Calculated properties

At the HSE06 level, Si on Hf's site in monoclinic HfO2 in P21/c (in its lowest form at each charge) (remark: the supercell may bias an open shell's anisotropy; not checked against measurements) shows a slope of the formation energy with tensile biaxial strain in the (001) plane (charge -1, Fermi level at the valence band top) of -40 meV/% and a slope of the formation energy with tensile strain under uniaxial stress along [100] (charge -1, Fermi level at the valence band top) of -75 meV/%.

At the DD-r2SCAN level, the O vacancy (V_O) in rutile SnO2 (most stable configuration of each charge state) (remark: the supercell may bias an open shell's anisotropy; not checked against measurements) shows a slope of the formation energy with tensile biaxial strain in the (001) plane (charge +1, Fermi level at the valence band top) of -3 meV/% and a slope of the formation energy with tensile strain under uniaxial stress along [100] (charge +1, Fermi level at the valence band top) of -1 meV/%.

According to DD-r2SCAN, the H–Ti complex (H_i–Ti_Hf) in HfZrO4 in Pc, No. 7 (chemically ordered alloy, most stable configuration at every charge state) (remark: the supercell may bias an open shell's anisotropy; not checked against measurements) has a slope of the formation energy with tensile biaxial strain in the (001) plane (charge 0) of 28 meV/% and a slope of the formation energy with tensile strain under uniaxial stress along [100] (charge 0) of 8 meV/%.

At the HSE06 level, Mg on Ga's site in beta-Ga2O3 in C2/m (in its lowest form at each charge) (remark: the supercell may bias an open shell's anisotropy; not checked against measurements) shows a slope of the formation energy with tensile biaxial strain in the (001) plane (charge 0) of -61 meV/% and a slope of the formation energy with tensile strain under uniaxial stress along [100] (charge 0) of -14 meV/%.

According to DD-r2SCAN, Re on In's site in bixbyite In2O3 in Ia-3 (in its lowest form at each charge) (remark: the supercell may bias an open shell's anisotropy; not checked against measurements) has a slope of the formation energy with tensile biaxial strain in the (001) plane (charge +3, Fermi level at the valence band top, minimum over orientations) of -43 meV/%, a slope of the formation energy with tensile biaxial strain in the (001) plane (charge +3, Fermi level at the valence band top, maximum over orientations) of 0 meV/%, a slope of the formation energy with tensile strain under uniaxial stress along [110] (charge +3, Fermi level at the valence band top, minimum over orientations) of -20 meV/% and a slope of the formation energy with tensile strain under uniaxial stress along [110] (charge +3, Fermi level at the valence band top, maximum over orientations) of 0 meV/%.

According to HSE06, a substitutional Te impurity at the O site (Te_O) in monoclinic ZrO2 in P21/c, No. 14 (most stable configuration of each charge state) (remark: the supercell may bias an open shell's anisotropy; not checked against measurements) has a slope of the formation energy with tensile biaxial strain in the (001) plane (charge -1, Fermi level at the valence band top) of -495 meV/% and a slope of the formation energy with tensile strain under uniaxial stress along [100] (charge -1, Fermi level at the valence band top) of -111 meV/%.

At the DD-r2SCAN level, the Al vacancy (V_Al) in α-Al2O3 (most stable configuration of each charge state) (remark: the supercell may bias an open shell's anisotropy; not checked against measurements) shows a slope of the formation energy with tensile biaxial strain in the (001) plane (charge -1, Fermi level at the valence band top) of -166 meV/%, a slope of the formation energy with tensile strain under uniaxial stress along [100] (charge -1, Fermi level at the valence band top, minimum over orientations) of -75 meV/% and a slope of the formation energy with tensile strain under uniaxial stress along [100] (charge -1, Fermi level at the valence band top, maximum over orientations) of -47 meV/%.

According to DD-r2SCAN, a substitutional W impurity at the In site (W_In) in InGaZnO4 in P2/m, No. 10 (ordered cation arrangement, most stable geometry at each charge q) (remark: the supercell may bias an open shell's anisotropy; not checked against measurements) has a slope of the formation energy with tensile biaxial strain in the (001) plane (charge +2, Fermi level at the valence band top) of 186 meV/% and a slope of the formation energy with tensile strain under uniaxial stress along [100] (charge +2, Fermi level at the valence band top) of 33 meV/%.

According to DD-r2SCAN, Mg on Al's site in rhombohedral LaAlO3 in R-3c (in its lowest form at each charge) (remark: rough, as the host's stress is far from linear; the supercell may bias an open shell's anisotropy; not checked against measurements) has a slope of the formation energy with tensile biaxial strain in the (001) plane (charge +1, Fermi level at the valence band top) of -269 meV/%, a slope of the formation energy with tensile strain under uniaxial stress along [100] (charge +1, Fermi level at the valence band top, minimum over orientations) of -69 meV/% and a slope of the formation energy with tensile strain under uniaxial stress along [100] (charge +1, Fermi level at the valence band top, maximum over orientations) of -52 meV/%.

According to HSE06, Ti on Hf's site in HfSiO4 in I41/amd (in its lowest form at each charge) (remark: the supercell may bias an open shell's anisotropy; not checked against measurements) has a slope of the formation energy with tensile biaxial strain in the (001) plane (charge -1, Fermi level at the valence band top) of 13 meV/% and a slope of the formation energy with tensile strain under uniaxial stress along [100] (charge -1, Fermi level at the valence band top) of 6 meV/%.

According to DD-r2SCAN, a substitutional Cr impurity at the Si site (Cr_Si) in Si2N2O in Cmc21, No. 36 (most stable configuration of each charge state) (remark: the supercell may bias an open shell's anisotropy; not checked against measurements) has a slope of the formation energy with tensile biaxial strain in the (001) plane (charge -2, Fermi level at the valence band top) of -286 meV/% and a slope of the formation energy with tensile strain under uniaxial stress along [100] (charge -2, Fermi level at the valence band top) of -152 meV/%.

At the r2SCAN level, a substitutional Al impurity at the Sc site (Al_Sc) in cubic Sc2O3 (most stable configuration of each charge state) (remark: the supercell may bias an open shell's anisotropy; not checked against measurements) shows a slope of the formation energy with tensile biaxial strain in the (001) plane (charge +1, Fermi level at the valence band top, minimum over orientations) of 47 meV/%, a slope of the formation energy with tensile biaxial strain in the (001) plane (charge +1, Fermi level at the valence band top, maximum over orientations) of 109 meV/%, a slope of the formation energy with tensile strain under uniaxial stress along [110] (charge +1, Fermi level at the valence band top, minimum over orientations) of 6 meV/% and a slope of the formation energy with tensile strain under uniaxial stress along [110] (charge +1, Fermi level at the valence band top, maximum over orientations) of 47 meV/%.

At the HSE06 level, a substitutional Ta impurity at the Si site (Ta_Si) in β-Si3N4 (most stable configuration of each charge state) (remark: the supercell may bias an open shell's anisotropy; not checked against measurements) shows a slope of the formation energy with tensile biaxial strain in the (001) plane (charge 0) of -183 meV/%, a slope of the formation energy with tensile strain under uniaxial stress along [100] (charge 0, minimum over orientations) of -115 meV/% and a slope of the formation energy with tensile strain under uniaxial stress along [100] (charge 0, maximum over orientations) of 5 meV/%.

At the HSE06 level, the F–F complex (F_O–F_O) in alpha-quartz SiO2 in P3221, No. 154 (most stable configuration of each charge state) (remark: the pair may not be bound; not checked against measurements) shows a slope of the formation energy with tensile biaxial strain in the (001) plane (charge -2, Fermi level at the valence band top) of 50 meV/%, a slope of the formation energy with tensile strain under uniaxial stress along [100] (charge -2, Fermi level at the valence band top, minimum over orientations) of -29 meV/% and a slope of the formation energy with tensile strain under uniaxial stress along [100] (charge -2, Fermi level at the valence band top, maximum over orientations) of 88 meV/%.

At the r2SCAN level, the N–Mg complex (N_O–Mg_Ti) in anatase TiO2 in I41/amd, No. 141 (most stable configuration of each charge state) (remark: the supercell may bias an open shell's anisotropy; not checked against measurements) shows a slope of the formation energy with tensile biaxial strain in the (001) plane (charge 0) of -127 meV/%, a slope of the formation energy with tensile strain under uniaxial stress along [100] (charge 0, minimum over orientations) of -107 meV/% and a slope of the formation energy with tensile strain under uniaxial stress along [100] (charge 0, maximum over orientations) of 5 meV/%.

At the HSE06 level, the vacancy–Li complex (V_Mg–Li_Mg) in MgO (most stable configuration of each charge state) (remark: the pair may not be bound; the supercell may bias an open shell's anisotropy; not checked against measurements) shows a slope of the formation energy with tensile biaxial strain in the (001) plane (charge -2, Fermi level at the valence band top, minimum over orientations) of -83 meV/%, a slope of the formation energy with tensile biaxial strain in the (001) plane (charge -2, Fermi level at the valence band top, maximum over orientations) of -59 meV/%, a slope of the formation energy with tensile strain under uniaxial stress along [110] (charge -2, Fermi level at the valence band top, minimum over orientations) of -48 meV/% and a slope of the formation energy with tensile strain under uniaxial stress along [110] (charge -2, Fermi level at the valence band top, maximum over orientations) of -12 meV/%.